GaLa3O6 (No. 36) by r2SCAN+rVV10 → B_0 129 GPa
spinel manganese dioxide(100) by r²SCAN → IP 6.75 eV
GeTi2 (No. 194) by r2SCAN+rVV10 → average surface energy of the equilibrium crystal shape 2.01 J m⁻², area fraction of the dominant facet family in the Wulff shape 46 %, Wulff shape flatness 1.041, equilibrium crystal shape (ECS) elongation 1, sphericity (Wulff construction) 0.94, formation energy of a 5 nm nanoparticle -0.384 eV per atom
MgO4Os (No. 65) by r2SCAN+rVV10 → cell volume per atom 10.7 Å^3/atom